Relaxed structures from a DFT study of the gas-phase ligand exchange TiH3F + AlH3 → TiH4 + AlH2F

They can include metastable forms and fragments. Learned potentials proposed many of the starting structures.

The reactants' complex (1 Al, 1 F, 6 H and 1 Ti atoms, singlet), relaxed in ωB97X-D3(BJ):
9
pbc="F F F"
Ti -0.611 0.702 0.769
F 0.139 1.722 1.967
H -1.578 1.599 -0.273
H -1.647 -0.408 1.487
H 0.196 -0.932 0.634
Al 0.865 -0.862 -0.943
H 0.289 0.748 -0.821
H -0.092 -1.655 -1.919
H 2.441 -0.914 -0.902
